Simulation summary

r2SCAN predicts that a N-on-Te substitution in Cu₂AlTeSe₂ in Cm (1 in 6) has a lattice parameter along the a axis of 6.786 Å, a unit-cell parameter b of 11.73 Å, a unit-cell edge length c of 6.577 Å, an average distance from the dopant site to its 4 nearest neighbors of 1.927 Å and a volume change per atom of -4.952 %.
r2SCAN gives Pt2Ge in P31m a lattice parameter along the a axis of 6.725 Å and a unit-cell edge length c of 3.556 Å.
PBEsol gives Hg4ZnSe2Te3 in Imm2 a lattice parameter along the a axis of 4.432 Å, a unit-cell parameter b of 4.455 Å and a unit-cell edge length c of 31.16 Å.
r2SCAN predicts that a 2D slab of CrI₃ has a lattice parameter along the a axis of 6.975 Å and a thickness d from the bottommost to the topmost atom of 3.133 Å.
r2SCAN predicts that S substituting for P (site 3 of 4) in In5Ga2P4As3 in Cm (1 in 12) has a lattice parameter along the a axis of 7.194 Å, a unit-cell parameter b of 4.162 Å, a unit-cell edge length c of 23.97 Å, an average distance from the dopant site to its 4 nearest neighbors of 2.639 Å and a volume change per atom of 0.779 %.
r2SCAN predicts that a Li-on-Ga substitution in Mg₂Cu₃Ga in P6₃/mmc (1 in 6) has a lattice parameter along the a axis of 5.042 Å, a unit-cell edge length c of 7.894 Å, an average distance from the dopant site to its 6 nearest neighbors of 2.484 Å and a volume change per atom of -0.155 %.
PBEsol gives a slab model of the (100) surface of Ta₄Ga₂C (about 7 Å thick (on the ordered crystal's own axes)) a lattice parameter along the a axis of 3.059 Å, a unit-cell parameter b of 9.865 Å, an avg. NN distance r_NN of 2.265 Å and a thickness d from the bottommost to the topmost atom of 5.502 Å.
HSE06 predicts that a W-on-Si substitution in Mg₂SiO₄ in Cmc2₁ (1 in 10) has a lattice parameter along the a axis of 2.791 Å, a unit-cell parameter b of 9.421 Å, a unit-cell edge length c of 9.420 Å, an average distance from the dopant site to its 6 nearest neighbors of 2.019 Å and a volume change per atom of 2.334 %.
HSE06 gives Pb₃CdSnTe₅ in Cm a lattice parameter along the a axis of 7.836 Å, a unit-cell parameter b of 4.525 Å, a unit-cell edge length c of 18.62 Å, a density of 7.573 g/cc, an avg. NN distance r_NN of 3.172 Å and a β (conventional cell) of 98.07 degrees.
r2SCAN predicts that an As-on-Te substitution in SrLaAgSTe₂ in Cmcm (1 in 12) has a lattice parameter along the a axis of 4.439 Å, a unit-cell parameter b of 14.56 Å, a unit-cell edge length c of 10.97 Å, an average distance from the dopant site to its nearest neighbor of 2.604 Å and a volume change per atom of -1.207 %.
PBEsol predicts that a P-on-Cd substitution in cinnabar-type CdTe (1 in 12) has a lattice parameter along the a axis of 4.437 Å, a unit-cell edge length c of 10.33 Å, an average distance from the dopant site to its 4 nearest neighbors of 2.849 Å and a volume change per atom of -3.115 %.
r2SCAN gives RhPt₅Pd₄ in P4/mmm a lattice parameter along the a axis of 2.762 Å, a unit-cell edge length c of 19.60 Å, a density of 16.70 g/cc, an avg. NN distance r_NN of 2.749 Å and a shortest interatomic contact of 2.717 Å.
HSE06 gives CsBr₂F in P4/mmm a lattice parameter along the a axis of 4.326 Å, a unit-cell edge length c of 7.352 Å, a density of 3.762 g/cc, an avg. NN distance r_NN of 2.560 Å and an average nearest-neighbor distance around Br (CN = 2) of 2.422 Å.
r2SCAN predicts that a Ti-on-W substitution in NbW₂MoCo₈ in P4̄m2 (1 in 4) has a lattice parameter along the a axis of 4.731 Å, a unit-cell edge length c of 6.709 Å, an average distance from the dopant site to its 16 nearest neighbors of 2.818 Å and a volume change per atom of 0.090 %.
r2SCAN+D3(BJ) gives a Fe-on-Cu substitution in CuC₂N₃ in Cmcm (1 in 6) a lattice parameter along the a axis of 3.375 Å, a unit-cell parameter b of 5.741 Å, a unit-cell edge length c of 15.50 Å, an average distance from the dopant site to its 2 nearest neighbors of 1.889 Å and a volume change per atom of -1.364 %.
r2SCAN gives La₉Ru₄In₅ in I4/mmm a lattice parameter along the a axis of 10.89 Å and a unit-cell edge length c of 8.365 Å.